Formula & System & Theory & Remark & Reaction energy (from the separated reactants to the separated products, at the best site found) [eV] \\
\hline
(0001) face of beta-Si$_3$N$_4$ carrying 6.0 NH$_2$ and 6.0 NH groups per square nanometer & etch step (*N)2(*NH)Si(SH) + HF(g) + H2O(g) → (*N)2SiF(SH) + *NH2 + H2O(g) (HF breaking the Si-N back bond (to *NH), with H2O as the proton's relay), in-plane cell area of 1.50 nm² & RPBE//r2SCAN+rVV10 & not checked against measurements; other bonds change too & 1.69 \\